Simulation summary

Formula	Symmetry	Case	Functional	Result
Hf3Pd2CuZn3	P-62m, no. 189	-	DFT-LDA	density of states N(E) averaged over approximately E_F ± 0.4 eV 0.618 states/eV per atom
HfFe5	F-43m	-	r²SCAN	density of states N(E) averaged over approximately E_F ± 0.4 eV 0.422 states/eV per atom; spin polarization P close to the Fermi level -21.73 %; maximum spin magnetic moment on a single atom 2.996 μ_B
Ta2NbMoC3	R3m	Zr substituting for Ta (3-fold site), 1 in 8	GGA-PBEsol	density of states N(E) averaged over approximately E_F ± 0.4 eV 0.422 states/eV per atom
Zr5Sb3	P63/mcm, no. 193	-	SCAN+rVV10	density of states N(E) averaged over approximately E_F ± 0.4 eV 0.810 states/eV per atom
Zr12PdIn3	P4/mmm, no. 123	Ti on the Zr site (site 3 of 5), doped with 8.33% titanium	BLYP	density of states N(E) averaged over approximately E_F ± 0.4 eV 1.117 states/eV per atom
La4Te3S	R-3m	neutral Te vacancy (site 2 of 2), 32-atom cell	r²SCAN	density of states N(E) averaged over approximately E_F ± 0.4 eV 0.635 states/eV per atom
Ru2B3	P63/mmc	Cl substituting for B (6-fold site), 1 in 24	DFT-LDA	density of states N(E) averaged over approximately E_F ± 0.4 eV 0.371 states/eV per atom
D03-ordered triiron aluminide	-	As on the Fe site (next to 8 Fe), 1-in-24 replacement	GGA-PBEsol	density of states N(E) averaged over approximately E_F ± 0.4 eV 1.111 states/eV per atom; spin polarization P close to the Fermi level -16.07 %; net spin magnetic moment per cell 40.36 μ_B; maximum spin magnetic moment on a single atom 2.432 μ_B
Ge7C5	Cm	Al substituting for Ge (site 5 of 7), 1 in 21	r²SCAN	density of states N(E) averaged over approximately E_F ± 0.4 eV 0.099 states/eV per atom
Y4Se3O2	C2/m, no. 12	-	HSE12	density of states N(E) averaged over approximately E_F ± 0.4 eV 0.241 states/eV per atom
Mg19Sn2In3	P1	middle pair	TM	density of states N(E) averaged over approximately E_F ± 0.4 eV 0.441 states/eV per atom
YAuSi	Pnma, no. 62	neutral O interstitial, 24 atoms per supercell	GGA-PBEsol	density of states N(E) averaged over approximately E_F ± 0.4 eV 0.379 states/eV per atom